Q: What does rigid-ion Morse (force field) give for MgO (Fm-3m) (+3% biaxial strain in the (001) plane)?
A: The total energy per atom referenced to zero strain is 15.22 meV/atom and the average in-plane normal stress (+ tensile, − compressive) is 7.887 GPa.

Q: What does CHGNet 0.3.0 (machine-learned potential) give for Fe1 Se1 (P63/mmc) ([1-100] axis strained uniaxially by +1.5%)?
A: The total energy per atom referenced to zero strain is 1.045 meV/atom and the σ_uniaxial (tensile > 0) is 1.181 GPa.

Q: What does MACE-MPA-0 (machine-learned potential) give for Al2 C2 Ti3 V1 (P3m1) (biaxially strained by +1% in the (0001) plane)?
A: The total energy per atom referenced to zero strain is 2.688 meV/atom and the average in-plane normal stress (+ tensile, − compressive) is 3.165 GPa.

Task: estimate the MACE-MPA-0+D3(BJ) (machine-learned potential) result for As3 Ca5 H1 (P63/mcm) (biaxially strained by +1% in the (0001) plane).
Answer: total energy per atom referenced to zero strain 2.011 meV/atom and average in-plane normal stress (+ tensile, − compressive) 1.417 GPa

Q: What does Stillinger-Weber (force field) give for Hg4 S5 Zn1 (R3m) (biaxially strained by -0.8% in the (10-10) plane)?
A: The total energy per atom referenced to zero strain is 1.100 meV/atom and the average in-plane normal stress (+ tensile, − compressive) is -0.929 GPa.

Q: What does PET-OMat-S (machine-learned potential) give for Cd2 S1 Te1 (P-4m2) (biaxially strained by +0.5% in the (110) plane)?
A: The total energy per atom referenced to zero strain is 0.190 meV/atom and the average in-plane normal stress (+ tensile, − compressive) is 0.199 GPa.

Task: estimate the GFN1-xTB (tight binding) result for InGa2P3 (Cmc21) (+1% uniaxial strain along [100]).
Answer: total energy per atom referenced to zero strain 0.708 meV/atom and σ_uniaxial (tensile > 0) 0.967 GPa

Q: What does Tersoff (force field) give for 24R-SiC ([1-100] axis strained uniaxially by +2.4%)?
A: The total energy per atom referenced to zero strain is 8.207 meV/atom and the σ_uniaxial (tensile > 0) is 10.54 GPa.

Q: What does SevenNet-0 (machine-learned potential) give for Ge1 S3 Se1 Sn1 (P1) ([001] axis strained uniaxially by -0.5%)?
A: The total energy per atom referenced to zero strain is 0.043 meV/atom and the σ_uniaxial (tensile > 0) is -0.094 GPa.

Q: What does Tersoff (force field) give for Ge1 Si2 (P-3m1) (biaxially strained by -1% in the (0001) plane)?
A: The total energy per atom referenced to zero strain is 2.714 meV/atom and the average in-plane normal stress (+ tensile, − compressive) is -2.112 GPa.

Task: estimate the PET-MAD-S 1.6 (machine-learned potential) result for Be3ZnO4 (I-42m) (+0.5% biaxial strain in the (001) plane).
Answer: total energy per atom referenced to zero strain 0.325 meV/atom and average in-plane normal stress (+ tensile, − compressive) 1.307 GPa

Q: What does PET-OMAD-S (machine-learned potential) give for MgPbZr2S6 (Pmm2) (-0.5% biaxial strain in the (100) plane)?
A: The total energy per atom referenced to zero strain is 0.412 meV/atom and the average in-plane normal stress (+ tensile, − compressive) is -0.381 GPa.

Q: What does MACE-MPA-0 (machine-learned potential) give for Al1 Co2 Ir1 (Immm) ([100] axis strained uniaxially by -1.5%)?
A: The total energy per atom referenced to zero strain is 1.344 meV/atom and the σ_uniaxial (tensile > 0) is -2.369 GPa.

Task: estimate the DFT (PBEsol) result for Cs (Im-3m) (biaxially strained by -3% in the (111) plane) (remark: doubtful).
Answer: total energy per atom referenced to zero strain 1.660 meV/atom

Task: estimate the GFN1-xTB (tight binding) result for Pb4 Se5 Sn1 (I4/mmm) (biaxially strained by +1.6% in the (001) plane).
Answer: total energy per atom referenced to zero strain 11.37 meV/atom and average in-plane normal stress (+ tensile, − compressive) 4.328 GPa

Task: estimate the DFT (PBE) result for cubic Cs3Sb ([110] axis strained uniaxially by -1%).
Answer: total energy per atom referenced to zero strain 0.172 meV/atom and σ_uniaxial (tensile > 0) -0.098 GPa

Q: What does PET-MAD-S 1.6 (machine-learned potential) give for C7 Ge1 Si6 Sn2 (P3m1) (biaxially strained by +2.4% in the (0001) plane)?
A: The total energy per atom referenced to zero strain is 17.01 meV/atom and the average in-plane normal stress (+ tensile, − compressive) is 8.529 GPa.

Task: estimate the revTPSS result for TlAl2CAs (P4mm) (+1% biaxial strain in the (001) plane).
Answer: total energy per atom referenced to zero strain 1.512 meV/atom and average in-plane normal stress (+ tensile, − compressive) 1.199 GPa

Task: estimate the r2SCAN meta-GGA result for half-Heusler TiPtGe (under biaxial strain of +1% in the (111) plane, other dimensions fixed).
Answer: total energy per atom referenced to zero strain 4.199 meV/atom and average in-plane normal stress (+ tensile, − compressive) 3.748 GPa

Task: estimate the Tersoff (force field) result for Ge3 Si1 (P3m1) (strained +3.6% in shear between [1-100] and [0001]).
Answer: total energy per atom referenced to zero strain 4.622 meV/atom and shearing stress 1.863 GPa

Q: What does CHGNet 0.3.0 (machine-learned potential) give for hexagonal LaCl3 (P63/m) (biaxially strained by -2.4% in the (0001) plane)?
A: The total energy per atom referenced to zero strain is 2.843 meV/atom and the average in-plane normal stress (+ tensile, − compressive) is -0.708 GPa.

Task: estimate the r2SCAN meta-GGA result for Cd2 S1 Se1 (P-6m2) (biaxially strained by -1.2% in the (0001) plane).
Answer: total energy per atom referenced to zero strain 2.910 meV/atom and average in-plane normal stress (+ tensile, − compressive) -1.562 GPa

Q: What does DFT (PBEsol) give for delafossite AgInO2 (R-3m) (biaxially strained by -1% in the (0001) plane)?
A: The total energy per atom referenced to zero strain is 1.951 meV/atom and the average in-plane normal stress (+ tensile, − compressive) is -2.017 GPa.

Task: estimate the GFN1-xTB (tight binding) result for Ge9 Si1 (I-4m2) (biaxially strained by +1.2% in the (001) plane).
Answer: total energy per atom referenced to zero strain 2.259 meV/atom and average in-plane normal stress (+ tensile, − compressive) 1.222 GPa